Bi3SbSe6 (R-3m) was studied in PBE+D3(BJ), where its volume equals 27.7 Å³/atom.